Formula, System, Method, Remark, Result
interstitial Mn in amorphous HfSiO₄, "charge state q = 0, lowest-energy site per supercell, averaged over supercells", DFT-r2SCAN, a learned potential made the glass, Bader charge of Mn 1.45 e; net spin moment 5 μB
an extra Mn atom in organosilicate glass (SiCOH) with one methyl group to each Si, "charge +1, mean over cells", DFT-r2SCAN, the glass is a bond-switching model, Bader charge of Mn (at the start of migration) 0.90 e; net spin moment (at the start of migration) 6 μB; distance from Mn to its nearest atom (at the start of migration) 2.23 Å; strain energy of the glass (at the start of migration) 0.67 eV